Calculated properties

compound; space group; case; theory; remark; result
amorphous InGaZnO4 surface model (OH coverage = 6.9 nm⁻²); -; "band of the skeletal bend at SiH2 bonded to N and O (mixed with the skeletal bend at C bonded to three C and N; rock of CH3 bonded to C; one mode per cell) at the reacting site before the step O-SiH2(NHtBu)* + H2O → O-SiH2(OH)* + tBuNH2 (earlier: SiH2(NHtBu)2 binds at O-H and loses NHtBu as tBuNH2), 1.2 nm² supercell"; r²SCAN+rVV10; one small patch, and a learned potential made the glass; share of the named motion in the band 32 %
Mg_2 on clean GaN(10-10); -; best structure from the search, no reaction with the substrate; rev-vdW-DF2; "the same calculation in r2SCAN+rVV10 missed its lab check; the intact adatom is only metastable"; "binding energy per atom against isolated adatoms (positive if bound) -0.11 eV; energy to detach one atom as an isolated adatom -0.21 eV"
OH⁻ attack on a MoO2(OH)-OMoO2OH cluster representing MoO3 with Mo–O bond rupture in aqueous medium; -; extra explicit H2O: 6, etchant: 1 mol/L, reaction type: hydrolysis; ωB97M-V/SMD//B3LYP-D4; "this method missed its lab check; the metal has fewer neighbors than in many solids, so may react far more easily than its film; the metal may hold too few waters; ωB97M-V's barriers on metals are below measured ones; forms with a further bridge, which can be much lower, were left out"; "gas-phase electronic part of the Gibbs energy barrier at 25 °C 49.6 kJ/mol; continuum solvation part of the Gibbs energy barrier at 25 °C -2.4 kJ/mol; zero-point part of the Gibbs energy barrier at 25 °C -6.3 kJ/mol; thermal enthalpy part of the Gibbs energy barrier at 25 °C -3.5 kJ/mol; entropic (-TΔS) part of the Gibbs energy barrier at 25 °C 3.9 kJ/mol"
A-lanthanum oxide; -; Al–H defect pair (Al_La–H_i), charge +1, atom: O with 1 H at 0.98 Å and 5 La at 2.60 to 2.82 Å, 1.0 Å from the defect; r²SCAN; -; "Bader charge of O (ground state) -1.41 e; change in the Bader charge of O (from the perfect crystal) 0.03 e"
the reaction SiHF3* → SiF3* + H* on Rh(100); -; -; harmonic transition-state theory on optB88-vdW//rev-vdW-DF2; "the same calculation in rev-vdW-DF2 missed its lab check on barriers; it probably has a faster way to split; no saddle was found on the path"; "log10 of the forward rate constant in s⁻¹ (200 °C) 12.3; log10 of the forward rate constant in s⁻¹ (300 °C) 12.5; log10 of the forward rate constant in s⁻¹ (400 °C) 12.7; log10 of the backward rate constant in s⁻¹ (300 °C, per site at unit coverages) 1.4; log10 of the reaction probability per collision from the gas (300 °C) -0.5"
initially bare Si-Co-Si-trilayer-terminated CoSi2(111) after adsorption of 0.9 O per nm²; -; reaction H2O(g) → O(surface) + H2(g), surface unit cell of 1.10 nm²; r²SCAN+rVV10; not checked against measurements; mean reaction energy (from zero up to this coverage) -0.23 eV
amorphous In-Ga-Zn-O (In:Ga:Zn = 2:3:1); -; "O atom (of a hydroxyl; neighbours In at 2.23 Å (which has 4 O), In at 2.28 Å (6 O), In at 2.40 Å (6 O); H at 0.978 Å; 0.98 Å from the defect) at an O vacancy holding two H (charge +2; as one H on metal and a hydroxyl; the missing O was bonded to 2 In and 1 Ga; nearest metals Ga at 1.8 Å, In at 2.1 Å, In at 2.5 Å, Ga at 2.9 Å and Zn at 3.1 Å)"; LAK ΔSCF on r²SCAN geometries; "a learned potential made the glass; without the cell's charged background, about 0.2 eV higher per unit of positive charge"; core-level O 1s binding-energy shift (relative to its element's mean in the defect-free film) 1.58 eV
amorphous La2Si2O7; -; one He atom, at one cell's lowest site, centred 2.72 Å from the nearest atom of the undisturbed glass, closest contact He to O 2.74 Å; r²SCAN on r²SCAN+rVV10 geometries; "not checked against measurements; a learned potential made the glass"; solution energy (from the free gas, negative if bound) 0.05 eV
Si(110), with one H on each top Si atom, then modified (added H: 6.4 per nm²); -; recoil ejection of H from the surface, kick along the outward normal to the H atom, which has 1 H-Si bond to the surface and is outermost, 1.25 nm² cell at 0 K, one trajectory after a recoil of 4.058 eV; r²SCAN molecular dynamics; -; "rise of the H (at 2.03 fs) 0.53 Å; rise of the H (at 4.65 fs) 1.05 Å; rise of the H (at 8.53 fs) 1.56 Å; rise of the H (at 13.98 fs) 2.05 Å"
Mo diffusion along the coincidence interface of Rh(111) with Si-terminated 3C-SiC(111); -; matched at 4:3 surface cells, rotated by 30°, SiC strained by 0.7% and 0.7%; RPBE; "the same calculation in r2SCAN missed its lab check; an idealized interface"; segregation energy from its most stable site in bulk Rh (negative if bound) -0.08 eV
α-cristobalite SiO2(101) with a single-silanol density of 4.9 nm⁻²; -; "band of the antisymmetric Si-O stretch of O bonded to two Si (one mode per cell) at the reacting site before the step O-SiMe3* + Si2Cl6 → O-Si(SiCl3)Cl2* + SiMe3Cl (earlier: SiMe3(NMe2) binds at O-H and loses NMe2 as HNMe2; SiCl3 = trichlorosilyl), 1.6 nm² supercell"; rev-vdW-DF2; not checked against measurements; infrared intensity (per cell, field normal to the surface) 360 km/mol
zircon-type ZrSiO4; -; substitutional vanadium impurity at the Si site, μi = μi(pure element) for every species; HSE06; "a hybrid suits this metal reservoir poorly; not checked against measurements"; "formation energy with Fermi level in mid gap 1.69 eV; most stable charge with Fermi level in mid gap 0.00 e; formation energy with Fermi level at valence band top (charge +1) -1.50 eV; formation energy with Fermi level at valence band top (charge 0) 1.69 eV; formation energy with Fermi level at valence band top (charge -1) 5.81 eV; formation energy with Fermi level at valence band top (charge -2) 12.10 eV"
amorphous In-Ga-Zn-O (In:Ga:Zn = 4:2:3); -; "O atom (bonded to 3 In; 3.57 Å from the defect) at an O vacancy with one H 3.5 Å away (charge -1; as H on metal; the missing O was bonded to 3 In and 1 Zn; the metals nearest to the vacant site are In at 1.9 Å, In at 2.2 Å, In at 2.2 Å, In at 2.4 Å and Zn at 2.9 Å)"; HSE06 on r²SCAN geometries; "such values missed their lab check; a learned potential made the glass; it may ionize in a larger cell; metals trap two of the electrons, and in HSE06 such forms are almost never as stable as charge +1"; quadrupole coupling C_Q of ¹⁷O 3.55 MHz
TS(Mo(C6H6)(CO)2 + SiH2Cl2 → Mo(SiH2Cl)(C6H6)Cl(CO)2, gas-phase oxidative addition); -; singlet PES; ωB97X-D3(BJ); -; "Si-Cl distance (breaking bond) 2.15 Å; Si-Cl Mayer bond order (breaking bond) 0.85; Mo-Si distance (forming bond) 2.83 Å; Mo-Si Mayer bond order (forming bond) 0.32; Mo-Cl distance (forming bond) 2.52 Å; Mo-Cl Mayer bond order (forming bond) 0.48"
Pd; Fm-3m; F trapped at a vacancy, F next to 12 Pd; r²SCAN; "run without spin, though r2SCAN would give the crystal moments; rough, from a coarse k-mesh"; relaxation volume -2.7 Å³
tetragonal PbTiO3(001) thin film (space group P4mm) with chromium (001) top and bottom electrodes shorted together; -; 16 cation planes thick, ending in TiO2 below and PbO above, bcc Cr strained to fit the film, abrupt single-domain model, polarized toward the top interface; r²SCAN+rVV10; "not checked against measurements; carriers spilled into the film in r2SCAN+rVV10, so barriers and fields reflect a pinned band edge, not the interface"; out-of-plane electric field in the film (negative if it opposes the polarization) -1.7 MV/cm
[Fe(H3SiO4)2(H2O)4] species in an aqueous medium; -; "octahedral, quintet, ligand bound by 2 O, protonated at O ×6; ligand, in any protonation state: silicate"; ωB97M-V/SMD//B3LYP-D4 with 12 explicit outer waters; -; total intrinsic atomic orbital charge on the outer waters 0.08 e
MgZn3Se4; P-43m; Li on Zn's site, an ordered alloy; HSE06; this charge state isn't settled; "distance from the Li atom to its nearest neighbour, Se (charge +1) 2.37 Å; displacement of the Li atom from the lattice site (charge +1) 0.53 Å; distance from the Li atom to its nearest neighbour, Se (charge -1) 2.49 Å; displacement of the Li atom from the lattice site (charge -1) 0.01 Å"
Si–O bond cleavage in the low-k organosilicate cluster model Si(CH3)2(OH)–OSi(OH)3 by HF with HCl in aqueous solution; -; 3 additional explicit water molecules, 1 M preassociated etchant, alternative associative pathway, not the lowest path found; PBE0-D3(BJ)/SMD//B3LYP-D4; this method missed its lab check; Gibbs energy barrier at 25 °C (largest rise from the reactants or any minimum reached first) 75.2 kJ/mol
reaction Ru(CH2CHCHCH2)(PhEt)* → Ru(cyclo[C(CH2CH2)CHCHCHCHCH])(CH2CHCHCH2)* + H* on Ru(10-15) precovered with 5.9 CO per nm²; -; 1.69 nm² cell, PhEt: ethylbenzene; harmonic transition-state theory on optB88-vdW//rev-vdW-DF2; "the same calculation in rev-vdW-DF2 missed its lab check on clean surfaces' barriers; an adsorbed state may be short-lived; may be too fast, as any rise to the separated fragments isn't counted"; "log10 of the forward rate constant in s⁻¹ (200 °C) -0.4; log10 of the forward rate constant in s⁻¹ (300 °C) 1.7; log10 of the forward rate constant in s⁻¹ (400 °C) 3.2"
(1-102) face of alpha-phase Al2O3, hydroxylated to 4.1 terminally bound and 4.1 bridge-bonded OH per nm²; -; "C atom (in C5H7O2; bonded to 3 H and C; one of 2 alike) of reacted acetylacetone (enol) (split into C5H7O2 (on Al) and H (on O)), θ = 0.82 nm⁻²"; HSE06 ΔSCF on r²SCAN+rVV10 geometries; other products may be lower; core-level C 1s binding energy (from the vacuum level of the adsorbate-free surface, calibrated to one measured line) 290.26 eV
otherwise H-covered InN(000-1); -; reaction CH3* → CH3(g) (desorption of a radical) at a surface N atom, H on three top atoms in four, a neighbouring N bears H, 1.30 nm² cell; RPBE//r²SCAN+rVV10; not checked against measurements; desorption energy 3.21 eV
amorphous In-Ga-Zn-O (In:Ga:Zn = 1:3:2); -; "O atom (bonded to 2 In and 1 Ga; 3.05 Å from the defect) at an O vacancy (charge 0; the missing O was bonded to 2 In, 1 Ga and 1 Zn; nearest metals In at 1.8 Å, Zn at 1.9 Å, In at 2.3 Å, Zn at 3.2 Å and Ga at 3.2 Å)"; r²SCAN; "such values missed their lab check; a learned potential made the glass; includes a lasting rearrangement of the glass"; "quadrupole coupling C_Q of ¹⁷O 5.53 MHz; field-gradient asymmetry η 0.74"
monoclinic hafnium oxide; P21/c, #14; Zr–N defect pair (Zr_Hf–N_i), charge +2, spin 1/2, about C1 symmetry, nucleus: Hf with 7 O at 2.03 to 2.43 Å, 3.28 Å from the atom with the most spin; HSE06; the isotropic part lacks core polarization; "principal ¹⁷⁷Hf hyperfine value (smallest in size) 8.87 MHz; principal ¹⁷⁷Hf hyperfine value (middle in size) 9.01 MHz; principal ¹⁷⁷Hf hyperfine value (largest in size) 12.5 MHz"
amorphous In-Zn oxide (In:Zn = 5:1); -; "O atom (bonded to 3 In; 2.68 Å from the defect) at interstitial H (charge -1; as a hydroxyl; nearest metals In at 2.5 Å, In at 2.6 Å, In at 2.6 Å, In at 2.8 Å and In at 2.9 Å)"; LAK on r²SCAN geometries; "such values missed their lab check; a learned potential made the glass; it may ionize in a larger cell; metals trap two of the electrons, and in HSE06 such forms are almost never as stable as charge +1"; quadrupole coupling C_Q of ¹⁷O 4.95 MHz
amorphous In-Ga-Zn-O (In:Ga:Zn = 2:1:3); -; "O atom (bonded to 2 In and 2 Zn; to 2 In and 1 Zn without the defect; 3.34 Å from the defect) at an O vacancy holding two H (charge +2; as one H on metal and a hydroxyl; the missing O was bonded to 4 In; nearest metals In at 2.2 Å, In at 2.2 Å, In at 2.5 Å, Zn at 3.0 Å and In at 3.1 Å)"; r²SCAN; "not checked against measurements; a learned potential made the glass; includes a lasting rearrangement of the glass; without the cell's charged background, about 0.2 eV higher per unit of positive charge; with the core hole its sign may differ"; "initial-state O 1s binding-energy shift (relative to its element's mean in the defect-free film) 0.33 eV; initial-state O 1s binding-energy shift (relative to the same atom without the defect) 0.55 eV"
adsorbate-free Mo(110); -; "band of the antisymmetric deformation of CH3 bonded to Mo and Si (the higher in wavenumber of 2 such; 2 modes per cell) at the reacting site after the step SiHMe3 → SiMe3* + H*, 1.1 nm² supercell"; rev-vdW-DF2; "not checked against measurements; the product may have lower forms"; infrared intensity (per cell, field normal to the surface) 0.3 km/mol
gaseous SiMe2(OH)2; -; name: dihydroxydimethylsilane; binary-encounter-Bethe (BEB) theory on Hartree-Fock orbitals with an ωB97M-V threshold; this method missed its lab check; peak total electron-impact ionization cross section 11.8 Å²
vapor-phase conversion of Mo(C2H5)Cl3 and Zn(C2H5)2 into Mo(C2H5)2Cl2 and Zn(C2H5)Cl by exchange of ligands; -; -; r²SCAN-D4//ωB97X-D3(BJ); not checked against measurements; activation enthalpy at 298 K (from separated reactants, triplet path) 0.4 kJ/mol
dissociation of adsorbed CH3CH2CH2CH2 to adsorbed CH3CH2CH2CH and H on Sc/Si-terminated ScSi(010) (unit cell with c < a < b); -; -; harmonic transition-state theory on optB88-vdW//rev-vdW-DF2; the same calculation in rev-vdW-DF2 missed its lab check on barriers; "log10 of the forward rate constant in s⁻¹ (200 °C) -3.1; log10 of the forward rate constant in s⁻¹ (300 °C) -0.3; log10 of the forward rate constant in s⁻¹ (400 °C) 1.7; log10 of the backward rate constant in s⁻¹ (300 °C, per site at unit coverages) 4.8"
amorphous In-Zn mixed oxide with a molar In-to-Zn ratio of 1:1; -; "O atom (neighbours Zn at 1.93 Å (which has 4 O), Zn at 1.95 Å (4 O), Zn at 2.17 Å (4 O), In at 2.20 Å (5 O); 2.61 Å from the defect) at an O vacancy (charge +2; the missing O was bonded to 1 In and 3 Zn; nearest metals In at 1.9 Å, Zn at 2.2 Å, Zn at 2.6 Å, Zn at 3.0 Å and Zn at 3.3 Å), 1 eV broadening, energies calibrated against the measured ZnO peak"; r²SCAN with half a core hole; "not checked against measurements; a learned potential made the glass; includes a lasting rearrangement of the glass"; "peak cross-section of the O K-edge absorption (1st of 4 peaks) 1.31 Mb; peak cross-section of the O K-edge absorption (2nd of 4 peaks) 0.98 Mb; peak cross-section of the O K-edge absorption (3rd of 4 peaks) 0.48 Mb; peak cross-section of the O K-edge absorption (4th of 4 peaks) 0.54 Mb"
Si–N bond cleavage by aqueous HF2⁻ in the silicon nitride cluster model Si(NH2)2(OH)-NHSiH3; -; 4 additional explicit H₂O, etchant at 1 mol L⁻¹, associative reaction path; r²SCAN-D4/SMD//B3LYP-D4; "this method missed its lab check; probably overstates the barrier, as another protonated group would leave first; ωB97M-V's Si-N barriers are far below those from measured etch rates"; "Gibbs energy barrier at 25 °C (largest rise from the reactants or any minimum reached first) 61.6 kJ/mol; log10 of the Eyring rate per bond in s⁻¹ (25 °C, 1 mol/L of etchant) 2.0"